Sn2Au4CaSr in R-3m was studied in r²SCAN, where its ρλ along the worst axis equals 22.3 ×10⁻¹⁶ Ω m².